First-principles data

| Formula | Symmetry | System | Functional | Result |
|---|---|---|---|---|
| HfNiSi₄ (11-20) surface | R-3m | slab thickness = 3.7 Å | DFT-PBEsol | work function Φ 4.34 eV |
| Al₆P₂As₃Sb | Cm | - | PET-OMat-S+D3(BJ) (machine-learned potential) | lowest q = 0 optical phonon frequency ν_opt (minus sign if imaginary) 67.57 cm⁻¹ |